DFT results

The (112) surface of Cu (Fm-3m) (unreconstructed, vicinal to (111)) was studied in DFT (PBEsol) (remark: not checked against measurements), where its WF equals 4.6 eV. When it is measured, the work function is 4.53 eV (fcc, (112) face).